crystal & symmetry & method & remark & result \\
\hline
Ba2Ti3S8 & C2/m & HSE06 hybrid DFT & - & calculated bandgap energy 1.58 eV \\
KFe3H2As4O16 & C2/c & r²SCAN+U & - & paramagnetic Curie–Weiss temperature -175 K \\
Ga2Zn3Ba3 & Cmcm & r2SCAN meta-GGA & - & occupation n_4p per Ga atom 3.5; EF-referenced center of mass of the occupied Ga 4p partial DOS -1.76 eV \\
AlAgY2 & P4/mmm & r2SCAN meta-GGA & - & volume-normalized absorption cross section of a small nanosphere in water (400–700 nm) 19 μm²/μm³; volume-normalized absorption cross section of a small nanosphere in water (700–1350 nm) 6.6 μm²/μm³ \\
sarcopside-type nickel phosphate & - & r²SCAN+U & - & elastic modulus c46 -14.6 GPa \\
In5Ir2Hf4 & P2/m & r2SCAN meta-GGA & - & density of electronic states at εF 0.35 per eV per atom \\
TaHfB2 & Amm2 & r2SCAN meta-GGA & - & density of states at the Fermi energy including spin-orbit interaction 0.30 per eV per atom; cohesive energy per atom with spin-orbit coupling (SOC) 7.32 eV per atom \\
NbCs2I2Br4 & I4/mmm & r²SCAN+rVV10 & - & m*_DOS (electrons) 1.2 mₑ; conduction-band effective DOS at room temperature 3.4e+19 cm^-3; E(next same-spin CB) − E(lowest CB) 0.05 eV; opposite-spin CB edge relative to the overall CB minimum 0.47 eV; effective mass (holes) 1.6 mₑ; hole DOS effective mass 0.99 mₑ \\
Cu3TmBa2O6 & P4/mmm & HSE06 hybrid DFT & 4f levels left out & calculated bandgap energy 2.43 eV \\
Ga3V12Si & Pmmm & r2SCAN meta-GGA & - & mean atoms-in-molecules (AIM) charge on V 0.42 e; mean atoms-in-molecules (AIM) charge on Ga -1.20 e; mean atoms-in-molecules (AIM) charge on Si -1.48 e \\
Ba2MnP2O8 & P2_1/c & r²SCAN+U shifted to the HSE06 gap & - & static refractive index n(0) 1.68; high-frequency dielectric constant 2.83; RI at 589 nm 1.70; static electronic birefringence 0.010; optical birefringence at 589 nm 0.011; reciprocal dispersive power 63 \\
Sr2Au4ZnAl3 & P-4m2 & r2SCAN meta-GGA & - & elastic modulus c11 124 GPa; elastic modulus c12 40.4 GPa; elastic modulus c13 72.5 GPa; elastic modulus c33 104 GPa; elastic modulus c44 25.6 GPa; elastic modulus c66 15.4 GPa \\
Cu3MnTi8 & P4/mmm & r²SCAN with spin–orbit coupling & - & total spin magnetisation (μ₀M_spin) 0.19 T \\
CuHf2P & P2_1/m & r2SCAN meta-GGA & - & L* 70; color coordinate a* 1; CIELAB b* -1; CIELAB chroma C* 1 \\
Ca2PdAl6 & P-3m1 & r2SCAN meta-GGA & - & interband ε2 at 3 eV 13; interband ε2 at 5 eV 5.2 \\
PdV6As & Pm-3 & r2SCAN meta-GGA & - & unscreened intraband plasma energy 2.88 eV; lowest plasmon energy ħω_pl 18.36 eV; −Re(ε)/Im(ε) at a wavelength of 633 nm 0.36; αs (opaque sample) 33 %; T_vis of a 10 nm film 15 %; mean ε2 over 800–2500 nm (interband only, no Drude term) 64 \\